First-principles data

Formula & Symmetry & System & Theory & Result \\
\hline
In$_{5}$RhSc & P4/mmm & - & DFT-PBEsol & elastic modulus C$_{33}$ 133.9 GPa; elastic modulus C$_{44}$ 33.20 GPa; Voigt-Reuss-Hill Poisson ratio ν$_{VRH}$ 0.319; isotropic aggregate V$_{P}$ 4.032 km/s; aggregate shear-wave velocity V$_{S}$ 2.077 km/s; elastic Debye temperature θ$_{D}$ 249.7 K \\
thortveitite-type indium germanate & - & shear strain of +4.5% between the [001] and [010] directions & PET-OMat-S (machine-learned potential) & E$_{strained}$ − E$_{unstrained}$ 5.249 meV atom⁻¹; shear stress component 2.766 GPa \\